Computed values

[r²SCAN] Y₂Pt₂HgPb₂ (space group P-4m2): volume per atom = 23.5 Å^3/atom